First-principles data

PBEsol run on Pb1 Se3 Te2 Zn4 (R3m) finished: formation energy from the elements = -0.45 eV atom⁻¹